crystal & space group & system & theory & remark & result \\
\hline
rhombohedral RhPt₃Al₄ & R3 & substitutional Pd on the Pt site (PdPt), 1 in 12 & r2SCAN+SOC & - & density of states within about 0.4 eV of the Fermi level 0.394 states/eV per atom \\
Mn2Fe3Al3 & Immm & - & HISS & - & density of states within about 0.4 eV of the Fermi level 0.364 states/eV per atom \\
trigonal TiMo₃S₄Se₄ & P3m1 & neutral S vacancy (VS) (site 1 of 4), 36-atom cell & r2SCAN+D3(BJ) & - & density of states within about 0.4 eV of the Fermi level 0.207 states/eV per atom \\
trigonal NbMoCoAl₉ & P312 & neutral Al vacancy (VAl) (site 3 of 4), 36-atom cell & DFT (PBEsol) & - & density of states within about 0.4 eV of the Fermi level 0.618 states/eV per atom; spin polarisation near the Fermi level -3.09 %; net spin moment of the cell 1.596 μB; largest spin moment on one atom 0.695 μB \\
orthorhombic La₂NiSb & Pnma & - & DFT (r2SCAN) & - & density of states within about 0.4 eV of the Fermi level 0.735 states/eV per atom \\
tetragonal Pt₉AlSn₂ & P4/mmm & neutral Sn vacancy (VSn), 24-atom cell & DFT-LDA & - & density of states within about 0.4 eV of the Fermi level 0.634 states/eV per atom \\
monoclinic YPd₄Zn₈ & C2/m & - & DFT (PBEsol) & - & density of states within about 0.4 eV of the Fermi level 0.437 states/eV per atom \\
Y3Rh8Ga & Cm & - & hybrid DFT (HSE06) & - & density of states within about 0.4 eV of the Fermi level 0.657 states/eV per atom \\
triclinic Y₆GeP₂Se₃ & P-1 & neutral P antisite on the Se site (PSe) (site 2 of 2), 36-atom cell & DFT-LDA & - & density of states within about 0.4 eV of the Fermi level 0.267 states/eV per atom \\
tetragonal ScPd₇P₂ & I4/mmm & - & hybrid DFT (HSE06) & - & density of states within about 0.4 eV of the Fermi level 0.290 states/eV per atom \\
CaNiCN & P4/nmm & - & SCAN & - & density of states within about 0.4 eV of the Fermi level 0.284 states/eV per atom \\
YAu2 & I4/mmm & Zn substituting for Au, 1 in 18 & DFT (PBEsol) & - & density of states within about 0.4 eV of the Fermi level 0.359 states/eV per atom \\
tetragonal NbRuNiAl & I-4m2 & substitutional Ir on the Ru site (IrRu), 1 in 8 & SOGGA11 & - & density of states within about 0.4 eV of the Fermi level 0.690 states/eV per atom \\
tetragonal BaGa₃Al₄ & P4/mmm & - & AM05 & doubtful & density of states within about 0.4 eV of the Fermi level 0.265 states/eV per atom \\
cubic Au (gold) & Fm-3m & - & DFT (PBEsol) & - & density of states within about 0.4 eV of the Fermi level 0.278 states/eV per atom \\
hexagonal YPdZn & P-62m & - & hybrid DFT (HSE06) & - & density of states within about 0.4 eV of the Fermi level 0.524 states/eV per atom \\
orthorhombic Sr₂IrPt₃Al₄ & C222 & substitutional Zn on the Pt site (ZnPt) (4-fold site), 1 in 9 & DFT (r2SCAN) & - & density of states within about 0.4 eV of the Fermi level 0.467 states/eV per atom \\
MgPd2Ga & P63/mmc & Al substituting for Ga, 1 in 8 & AM05 & - & density of states within about 0.4 eV of the Fermi level 0.390 states/eV per atom \\
trigonal CaCu₂As₂ & P-3m1 & substitutional Ge on the As site (GeAs), 1 in 18 & DFT (r2SCAN) & - & density of states within about 0.4 eV of the Fermi level 0.600 states/eV per atom \\
orthorhombic BaSrIr₂ & Pmc2₁ & - & DFT (PBEsol) & - & density of states within about 0.4 eV of the Fermi level 0.557 states/eV per atom; energy of mixing from BaIr and SrIr in the Pnma structure 5.766 meV/atom \\
monoclinic Mg₂Pd₅Au₅ & C2/m & neutral Pd antisite on the Mg site (PdMg), 36-atom cell & r2SCAN+rVV10 & - & density of states within about 0.4 eV of the Fermi level 0.396 states/eV per atom \\
monoclinic BaGe₆ & P2₁/m & neutral Ge vacancy (VGe) (site 2 of 3), 28-atom cell & rev-vdW-DF2 & - & density of states within about 0.4 eV of the Fermi level 0.280 states/eV per atom \\
monoclinic HfTiGe₄ & C2/m & - & vdW-DF3-opt1 & - & density of states within about 0.4 eV of the Fermi level 0.643 states/eV per atom \\
Sc8Si3Te4Se & R-3m & - & BEEF-vdW & - & density of states within about 0.4 eV of the Fermi level 0.365 states/eV per atom \\
RhNiCuZn & F-43m & Cd substituting for Cu, 1 in 8 & HSEsol & - & density of states within about 0.4 eV of the Fermi level 0.584 states/eV per atom \\
tetragonal La₇BiSb₂N₂ & I4/mmm & - & r2SCAN+SOC & - & density of states within about 0.4 eV of the Fermi level 0.773 states/eV per atom \\
(10-10)-oriented hexagonal PtAu surface & P6₃/mmc & 7.3 Å film & MVS & doubtful & density of states within about 0.4 eV of the Fermi level 0.735 states/eV per atom \\
CsCl-type cobalt monosilicide & - & - & hybrid DFT (HSE06) & - & density of states within about 0.4 eV of the Fermi level 0.103 states/eV per atom; spin polarisation near the Fermi level 44.64 %; largest spin moment on one atom 1.078 μB \\
Y4Ir7Ge6 & Im-3m & neutral Ge-on-Ir antisite (4-fold site), 34-atom cell & DFT (PBEsol) & - & density of states within about 0.4 eV of the Fermi level 0.281 states/eV per atom \\
D03 trimanganese silicide & - & substitutional Sb on the Mn site (SbMn) (next to 8 Mn), 1 in 24 & DFT (PBEsol) & doubtful & density of states within about 0.4 eV of the Fermi level 0.981 states/eV per atom; spin polarisation near the Fermi level 61.36 %; net spin moment of the cell 6.758 μB; largest spin moment on one atom 2.311 μB \\
cubic Ra₂LuMoO₆ & Fm-3m & neutral Lu antisite on the Ra site (LuRa), 40-atom cell & DFT (PBEsol) & - & density of states within about 0.4 eV of the Fermi level 0.433 states/eV per atom \\
Pd8Ga2Ge & Immm & neutral O interstitial, 33-atom cell & DFT (PBEsol) & - & density of states within about 0.4 eV of the Fermi level 0.415 states/eV per atom \\